At the r2SCAN+rVV10 on r2SCAN geometries level, decohesion between adjacent (11-20) planes in Mg (P63/mmc, hexagonal) (with a stepped cut in a cell of 5.14 × 10.99 Å) (remark: not checked against measurements) shows a relaxed cleavage energy (sum over both faces, most stable structure found in r2SCAN) of 1.796 J/m².
At the r2SCAN meta-GGA level, cleavage through a sheet of Cu on Ru sites in the (0001) plane of Ru (P63/mmc) (5.26 Cu per nm² or 1 per 3 primitive cells of the plane, neutral cell, cut between atomic planes 2.13 Å apart) (remark: not checked against measurements) shows a Griffith work of fracture after relaxation (both fracture surfaces together) of 5.01 J/m².
At the r2SCAN meta-GGA level, (111) cleavage through a layer of substitutional Os on Rh sites in Rh (Fm-3m, cubic) (4.0 Os per nm² or 1 per 4 primitive cells of the plane, neutral cell, cut between atomic planes 2.19 Å apart) (remark: not checked against measurements; r2SCAN probably overstates the clean faces' magnetism) shows a Griffith work of fracture after relaxation (both fracture surfaces together) of 4.79 J/m².
At the r2SCAN+rVV10 on r2SCAN geometries level, cleavage through a sheet of V on Ir sites in the (111) plane of Ir (Fm-3m) (3.91 V per nm² or 1 per 4 primitive cells of the plane, neutral cell, cut between atomic planes 2.22 Å apart) (remark: not checked against measurements) shows a Griffith work of fracture after relaxation (both fracture surfaces together) of 6.21 J/m².
According to r2SCAN meta-GGA, (100) cleavage through a layer of substitutional Ta on Cu sites in Cu (Fm-3m, cubic) (3.92 Ta per nm² or 1 per 4 primitive cells of the plane, neutral cell, cut between atomic planes 1.79 Å apart) (remark: not checked against measurements) has a Griffith work of fracture after relaxation (both fracture surfaces together) of 3.79 J/m².
According to r2SCAN meta-GGA, decohesion between adjacent (0001) planes in VSi2 (P6222, hexagonal) (C40 structure, cut between atomic planes 2.11 Å apart, with V and Si outermost on both sides) (remark: not checked against measurements; r2SCAN probably overstates the clean faces' magnetism) has a work of cleavage into two relaxed (1×1) surfaces of 4.15 J/m², a rigid decohesion energy (sum over both surfaces, no relaxation) of 4.26 J/m², a theoretical cohesive strength for rigid-block separation of 39.0 GPa, a separation δ at maximum traction of 0.51 Å and an unrelaxed cleavage energy per broken bond of 0.79 eV.
At the r2SCAN+rVV10 on r2SCAN geometries level, cleavage on the (10-10) plane of SiC (P63mc) (wurtzite structure, cut between atomic planes 1.77 Å apart, with Si and C outermost on both sides) (remark: not checked against measurements) shows a work of cleavage into two relaxed (1×1) surfaces of 5.69 J/m², a rigid decohesion energy (sum over both surfaces, no relaxation) of 7.17 J/m² and a σ_max of the rigid traction–separation curve (estimated at the r²SCAN peak position) of 55.5 GPa.
According to RPBE on rescaled PBEsol geometries, (0001) cleavage through a layer of substitutional Ir on Co sites in Co (P63/mmc, hexagonal) (4.78 Ir per nm² or 1 per 4 primitive cells of the plane, neutral cell, cut between atomic planes 1.98 Å apart) (remark: not checked against measurements) has a Griffith work of fracture after relaxation (both fracture surfaces together) of 3.66 J/m².
According to r2SCAN+rVV10 on r2SCAN geometries, decohesion between adjacent (11-20) planes in Re (P63/mmc, hexagonal) (cut between atomic planes 1.38 Å apart) (remark: not checked against measurements; in r2SCAN the structure is unstable, or nearly so, even before it's strained) has a work of cleavage into two relaxed (1×1) surfaces of 7.45 J/m², a rigid decohesion energy (sum over both surfaces, no relaxation) of 8.59 J/m² and a σ_max of the rigid traction–separation curve (estimated at the r²SCAN peak position) of 47.2 GPa.
According to HSE06 on r2SCAN geometries, decohesion between adjacent (001) planes in TiO2 (I41/amd, tetragonal) (anatase structure, cut between atomic planes 1.58 Å apart, with O outermost on both sides) (remark: not checked against measurements) has a work of cleavage into two relaxed (1×1) surfaces of 2.18 J/m².
According to r2SCAN+rVV10 on r2SCAN geometries, cleavage on the (110) plane of TiAl (P4/mmm) (L10 structure, cut between atomic planes 1.41 Å apart, with Al outermost on one side and Ti on the other) (remark: not checked against measurements; r2SCAN probably overstates the clean faces' magnetism) has a work of cleavage into two relaxed (1×1) surfaces of 4.50 J/m², a rigid decohesion energy (sum over both surfaces, no relaxation) of 4.59 J/m² and a σ_max of the rigid traction–separation curve (estimated at the r²SCAN peak position) of 24.4 GPa.
At the PBEsol on rescaled r2SCAN geometries level, (100) cleavage through a layer of substitutional Zn on Mo sites in Mo (Im-3m, cubic) (2.52 Zn per nm² or 1 per 4 primitive cells of the plane, neutral cell, cut between atomic planes 1.58 Å apart) (remark: not checked against measurements; may be of another magnetic state) shows a Griffith work of fracture after relaxation (both fracture surfaces together) of 6.27 J/m².
At the RPBE on rescaled r2SCAN geometries level, cleavage on the (110) plane of ZrN (Fm-3m) (with a stepped cut in a cell of 4.59 × 6.49 Å) (remark: not checked against measurements) shows a relaxed cleavage energy (sum over both faces, most stable structure found in r2SCAN) of 3.63 J/m².
At the r2SCAN+rVV10 on r2SCAN geometries level, cleavage on the (10-10) plane of Ti2AlN (P63/mmc) (MAX-phase structure, a corrugated cut whose sides interlock by 0.86 Å, with Al outermost on both sides) (remark: not checked against measurements) shows a work of cleavage into two relaxed (1×1) surfaces of 4.23 J/m².
According to PBEsol on rescaled r2SCAN geometries, decohesion between adjacent (111) planes in BAs (F-43m, cubic) (cut between atomic planes 2.07 Å apart, with B outermost on one side and As on the other, reconstructed in a cell of 3.38 × 5.86 Å) (remark: not checked against measurements; may depend on the slab's thickness) has a relaxed cleavage energy (sum over both faces, most stable structure found in r2SCAN) of 3.42 J/m².
At the r2SCAN+rVV10 on r2SCAN geometries level, decohesion between adjacent (11-20) planes in SiO2 (P3121, trigonal) (α-quartz structure, a corrugated cut whose sides interlock by 1.41 Å, with O outermost on both sides) (remark: not checked against measurements; may depend on the slab's thickness; the slab may have begun to change phase, so it may depend on the thickness; the clean faces are a reconstruction, which may need heat to form) shows a work of cleavage into two relaxed (1×1) surfaces of 3.19 J/m².
At the PBEsol on rescaled r2SCAN geometries level, decohesion between adjacent (010) planes in ZrSi2 (Cmcm, orthorhombic) (C49 structure, axes c < a < b, with a stepped cut in a cell of 3.67 × 7.37 Å) (remark: not checked against measurements) shows a relaxed cleavage energy (sum over both faces, most stable structure found in r2SCAN) of 3.56 J/m².
At the HSE06 on r2SCAN geometries level, decohesion between adjacent (0001) planes in CrSi2 (P6222, hexagonal) (C40 structure, cut between atomic planes 2.10 Å apart, with Cr and Si outermost on both sides) (remark: not checked against measurements) shows a work of cleavage into two relaxed (1×1) surfaces of 3.21 J/m².
According to RPBE on rescaled r2SCAN geometries, decohesion between adjacent (10-10) planes in Zr (P63/mmc, hexagonal) (cut between atomic planes 1.87 Å apart) (remark: not checked against measurements) has a work of cleavage into two relaxed (1×1) surfaces of 3.12 J/m², a rigid decohesion energy (sum over both surfaces, no relaxation) of 3.17 J/m² and a σ_max of the rigid traction–separation curve (estimated at the r²SCAN peak position) of 15.4 GPa.
According to r2SCAN meta-GGA, decohesion between adjacent (111) planes in ZnTe (F-43m, cubic) (with a stepped cut in a cell of 8.65 × 8.65 Å at 60°) (remark: not checked against measurements; may depend on the slab's thickness) has a relaxed cleavage energy (sum over both faces, most stable structure found in r2SCAN) of 0.876 J/m².
At the PBEsol on rescaled r2SCAN geometries level, decohesion between adjacent (111) planes in TaN (Fm-3m, cubic) (cut between atomic planes 1.27 Å apart, with Ta outermost on one side and N on the other, reconstructed in a cell of 3.11 × 5.38 Å) (remark: not checked against measurements; in r2SCAN the structure is unstable, or nearly so, even before it's strained; may depend on the slab's thickness; the slab may have begun to change phase, so it may depend on the thickness; the clean faces are a reconstruction, which may need heat to form; the slab has begun to turn into another phase) shows a relaxed cleavage energy (sum over both faces, most stable structure found in r2SCAN) of 2.41 J/m².